Computed values

Calculations on hydrogen interstitial defect in a-Ga-Zn-O, Ga/Zn = 1/5 (+1 charge, hydroxyl H on an O linked to Ga at 1.90 Å and Zn at 2.08, 2.26 Å, next O at 1.61 Å from H) with DFT-r2SCAN (remark: a learned potential made the glass; this method's wavenumbers just missed their lab check) yield a harmonic O-H stretch wavenumber of 2797 cm-1, a O-H bond length of 1.012 Å and a Bader charge of H of 0.63 e.

Calculations on interstitial H in amorphous InGaZnO4 (charge +1, as a hydroxyl whose O is bonded to Ga at 2.11 Å, Zn at 2.11 Å, In at 2.19 Å, with the next O 2.42 Å from H) with DFT-r2SCAN (remark: a learned potential made the glass; this method's wavenumbers just missed their lab check) yield a harmonic O-H stretch wavenumber of 3706 cm-1, a O-H bond length of 0.969 Å and a Bader charge of H of 0.59 e.